Formula & Case & Functional & Remark & Result \\
\hline
amorphous In-Zn oxide (In:Zn = 1:2) & O atom (neighbours Zn at 1.92 Å (which has 4 O), Zn at 1.94 Å (3 O), Zn at 2.05 Å (4 O), In at 2.14 Å (6 O); 2.52 Å from the defect) at an O vacancy (charge 0; the missing O was bonded to 2 In and 2 Zn; nearest metals Zn at 1.7 Å, In at 1.8 Å, In at 2.1 Å, Zn at 2.9 Å and Zn at 3.5 Å), 1 eV broadening, energy scale calibrated to ZnO's measured peak & LAK with a full core hole on r2SCAN geometries & not checked against measurements; a learned potential made the glass; it may ionize in a larger cell & O K-edge XANES peak height (absolute cross section, peak 1 of 4) 0.90 Mb; maximum cross-section σ_max of O K-edge absorption peak 2 of 4 0.94 Mb; oxygen K-edge X-ray absorption cross section at peak 3 of 4 0.82 Mb; maximum cross-section of the 4th of 4 peaks in the O K-edge absorption spectrum 0.45 Mb \\
amorphous ternary oxide containing indium and gallium in a mole ratio of 2 to 1 & O atom (neighbours Ga at 2.03 Å (which has 6 O), In at 2.06 Å (6 O), In at 2.14 Å (6 O), In at 2.65 Å (6 O)), quenched sample no. 3, free of defects, convolved with a 1 eV broadening function, energies calibrated on the observed peak of ZnO & LAK with a full core hole on r2SCAN geometries & not checked against measurements; a learned potential made the glass & O K-edge XANES peak height (absolute cross section, peak 1 of 3) 0.70 Mb; maximum cross-section σ_max of O K-edge absorption peak 2 of 3 0.81 Mb; oxygen K-edge X-ray absorption cross section at peak 3 of 3 0.97 Mb \\
amorphous ternary oxide containing gallium and zinc in a mole ratio of 1 to 2 & O atom (neighbours Zn at 1.96 Å (which has 4 O), Zn at 2.00 Å (4 O), Zn at 2.01 Å (4 O), Zn at 2.03 Å (5 O)), quenched sample no. 7, free of defects, convolved with a 1 eV broadening function, energies calibrated on the observed peak of ZnO & LAK with a full core hole on r2SCAN geometries & not checked against measurements; a learned potential made the glass & O K-edge XANES peak height (absolute cross section, peak 1 of 4) 1.05 Mb; maximum cross-section σ_max of O K-edge absorption peak 2 of 4 0.94 Mb; oxygen K-edge X-ray absorption cross section at peak 3 of 4 0.49 Mb; maximum cross-section of the 4th of 4 peaks in the O K-edge absorption spectrum 0.54 Mb \\
amorphous ternary oxide containing indium and zinc in a mole ratio of 2 to 1 & O atom (neighbours Zn at 1.94 Å (which has 4 O), Zn at 2.05 Å (4 O), In at 2.16 Å (6 O), In at 2.33 Å (6 O)), quenched sample no. 1, free of defects, convolved with a 1 eV broadening function, energies calibrated on the observed peak of ZnO & LAK with a full core hole on r2SCAN geometries & not checked against measurements; a learned potential made the glass & cross-section at the top of the only O K-edge NEXAFS peak 1.00 Mb \\
amorphous Ga-Zn oxide (Ga:Zn = 5:1) & O atom (neighbours Ga at 1.86 Å (which has 4 O), Ga at 1.87 Å (5 O), Ga at 1.87 Å (5 O)), defect-free, quenched sample 1, 1 eV broadening, energy scale calibrated to ZnO's measured peak & r2SCAN with a full core hole & not checked against measurements; a learned potential made the glass & O K-edge XANES peak height (absolute cross section, peak 1 of 3) 1.21 Mb; maximum cross-section σ_max of O K-edge absorption peak 2 of 3 1.22 Mb; oxygen K-edge X-ray absorption cross section at peak 3 of 3 0.41 Mb \\
low-density amorphous InGaZnO4 (5.53 g/cm³) & O atom (neighbours Zn at 1.98 Å (which has 5 O), Zn at 1.99 Å (4 O), Zn at 2.04 Å (4 O), In at 2.05 Å (5 O)), quenched sample no. 8, free of defects, convolved with a 1 eV broadening function, energies calibrated on the observed peak of ZnO & r2SCAN with half a core hole & not checked against measurements; a learned potential made the glass & O K-edge XANES peak height (absolute cross section, peak 1 of 3) 0.97 Mb; maximum cross-section σ_max of O K-edge absorption peak 2 of 3 1.36 Mb; oxygen K-edge X-ray absorption cross section at peak 3 of 3 0.44 Mb \\
amorphous ternary oxide containing indium and zinc in a mole ratio of 1 to 5 & O atom (neighbours Zn at 1.91 Å (which has 4 O), Zn at 1.94 Å (4 O), Zn at 1.95 Å (4 O), Zn at 2.11 Å (4 O)), quenched sample no. 4, free of defects, convolved with a 1 eV broadening function, energies calibrated on the observed peak of ZnO & r2SCAN with a full core hole & not checked against measurements; a learned potential made the glass & O K-edge XANES peak height (absolute cross section, peak 1 of 2) 0.97 Mb; maximum cross-section σ_max of O K-edge absorption peak 2 of 2 1.14 Mb \\
amorphous In-Ga-Zn oxide (In:Ga:Zn = 3:1:2) & O atom (neighbours Zn at 2.05 Å (which has 4 O), In at 2.08 Å (5 O), In at 2.13 Å (5 O), Zn at 2.21 Å (4 O); 2.48 Å from the defect) at an O vacancy (charge +2; the missing O was bonded to 2 In and 1 Zn; nearest metals Zn at 2.2 Å, In at 2.3 Å, In at 2.4 Å, Zn at 2.7 Å and In at 3.0 Å), 1 eV broadening, energy scale calibrated to ZnO's measured peak & r2SCAN with half a core hole & not checked against measurements; a learned potential made the glass; includes a lasting rearrangement of the glass & O K-edge XANES peak height (absolute cross section, peak 1 of 3) 1.24 Mb; maximum cross-section σ_max of O K-edge absorption peak 2 of 3 0.92 Mb; oxygen K-edge X-ray absorption cross section at peak 3 of 3 0.84 Mb \\
amorphous In-Ga-Zn oxide (In:Ga:Zn = 2:3:1) & O atom (neighbours Ga at 1.80 Å (which has 4 O), Ga at 1.85 Å (4 O), In at 2.28 Å (5 O); 3.38 Å from the defect) at an O vacancy (charge +2; the missing O was bonded to 1 In and 2 Ga; nearest metals Ga at 2.4 Å, In at 2.5 Å, Ga at 3.4 Å, In at 3.4 Å and Ga at 3.4 Å), 1 eV broadening, energy scale calibrated to ZnO's measured peak & LAK with a full core hole on r2SCAN geometries & not checked against measurements; a learned potential made the glass; includes a lasting rearrangement of the glass & O K-edge XANES peak height (absolute cross section, peak 1 of 2) 0.78 Mb; maximum cross-section σ_max of O K-edge absorption peak 2 of 2 1.05 Mb \\
amorphous In-Ga-Zn oxide (In:Ga:Zn = 5:1:3) & O atom (neighbours Zn at 2.02 Å (which has 4 O), In at 2.04 Å (4 O), Zn at 2.13 Å (4 O), In at 2.23 Å (6 O); 2.51 Å from the defect) at an O vacancy (charge +2; the missing O was bonded to 2 In and 2 Zn; nearest metals In at 2.1 Å, Zn at 2.2 Å, In at 2.6 Å, Zn at 2.8 Å and In at 3.4 Å), 1 eV broadening, energy scale calibrated to ZnO's measured peak & r2SCAN with a full core hole & not checked against measurements; a learned potential made the glass & O K-edge XANES peak height (absolute cross section, peak 1 of 3) 1.02 Mb; maximum cross-section σ_max of O K-edge absorption peak 2 of 3 0.64 Mb; oxygen K-edge X-ray absorption cross section at peak 3 of 3 0.52 Mb \\
amorphous In-Ga oxide (In:Ga = 3:1) & O atom (neighbours Ga at 1.83 Å (which has 5 O), Ga at 1.99 Å (6 O), In at 2.14 Å (5 O), In at 2.36 Å (5 O); 2.85 Å from the defect) at an O vacancy (charge 0; the missing O was bonded to 4 In; nearest metals In at 1.7 Å, In at 2.3 Å, In at 2.6 Å, In at 2.7 Å and Ga at 2.9 Å), 1 eV broadening, energy scale calibrated to ZnO's measured peak & r2SCAN with half a core hole & not checked against measurements; a learned potential made the glass; it may ionize in a larger cell & O K-edge XANES peak height (absolute cross section, peak 1 of 3) 1.00 Mb; maximum cross-section σ_max of O K-edge absorption peak 2 of 3 1.03 Mb; oxygen K-edge X-ray absorption cross section at peak 3 of 3 0.79 Mb \\
a-In–Ga–Zn–O with cation ratio In:Ga:Zn = 1:3:2 & O atom (neighbours Ga at 1.80 Å (which has 4 O), Zn at 1.94 Å (4 O), Zn at 1.98 Å (4 O)), quenched sample no. 8, free of defects, convolved with a 1 eV broadening function, energies calibrated on the observed peak of ZnO & LAK with a full core hole on r2SCAN geometries & not checked against measurements; a learned potential made the glass & O K-edge XANES peak height (absolute cross section, peak 1 of 2) 1.07 Mb; maximum cross-section σ_max of O K-edge absorption peak 2 of 2 0.35 Mb \\
amorphous ternary oxide containing indium and gallium in a mole ratio of 1 to 2 & O atom (neighbours Ga at 1.86 Å (which has 4 O), Ga at 1.91 Å (4 O), In at 2.16 Å (5 O)), quenched sample no. 1, free of defects, convolved with a 1 eV broadening function, energies calibrated on the observed peak of ZnO & r2SCAN with half a core hole & not checked against measurements; a learned potential made the glass & O K-edge XANES peak height (absolute cross section, peak 1 of 3) 1.19 Mb; maximum cross-section σ_max of O K-edge absorption peak 2 of 3 1.04 Mb; oxygen K-edge X-ray absorption cross section at peak 3 of 3 1.02 Mb \\
a-In–Ga–Zn–O with cation ratio In:Ga:Zn = 1:1:2 & O atom (neighbours Zn at 1.87 Å (which has 4 O), Zn at 1.90 Å (4 O), In at 2.09 Å (5 O)), quenched sample no. 8, free of defects, convolved with a 1 eV broadening function, energies calibrated on the observed peak of ZnO & LAK with a full core hole on r2SCAN geometries & not checked against measurements; a learned potential made the glass & O K-edge XANES peak height (absolute cross section, peak 1 of 5) 1.00 Mb; maximum cross-section σ_max of O K-edge absorption peak 2 of 5 0.82 Mb; oxygen K-edge X-ray absorption cross section at peak 3 of 5 0.77 Mb; maximum cross-section of the 4th of 5 peaks in the O K-edge absorption spectrum 0.41 Mb; maximum cross-section of the 5th of 5 peaks in the O K-edge absorption spectrum 0.36 Mb \\
Ga2O3 in the amorphous phase & O atom (neighbours Ga at 1.85 Å (which has 4 O), Ga at 1.88 Å (5 O), Ga at 2.01 Å (5 O)), quenched sample no. 8, free of defects, convolved with a 1 eV broadening function, energies calibrated on the observed peak of ZnO & r2SCAN with a full core hole & not checked against measurements; a learned potential made the glass & O K-edge XANES peak height (absolute cross section, peak 1 of 3) 1.52 Mb; maximum cross-section σ_max of O K-edge absorption peak 2 of 3 0.78 Mb; oxygen K-edge X-ray absorption cross section at peak 3 of 3 0.33 Mb \\
amorphous In-Ga-Zn oxide (In:Ga:Zn = 2:1:3) & O atom (neighbours In at 2.04 Å (which has 4 O), In at 2.13 Å (5 O), In at 2.18 Å (6 O)), defect-free, quenched sample 3, 1 eV broadening, energy scale calibrated to ZnO's measured peak & r2SCAN with half a core hole & not checked against measurements; a learned potential made the glass & O K-edge XANES peak height (absolute cross section, peak 1 of 3) 0.71 Mb; maximum cross-section σ_max of O K-edge absorption peak 2 of 3 0.80 Mb; oxygen K-edge X-ray absorption cross section at peak 3 of 3 1.11 Mb \\